Simulation summary

With PBEsol ΔSCF on r²SCAN geometries, we obtain for F at the O position neighboring Na at the Mg position in magnesium oxide (charge 0, atom: Na with 5 O at 2.19 to 2.21 Å and 1 F at 2.22 Å, part of the defect) (remark: such values missed their lab check, which had only other elements) a core-level Na 1s binding-energy shift (relative to Na on Mg's site at charge -1) of 0.83 eV.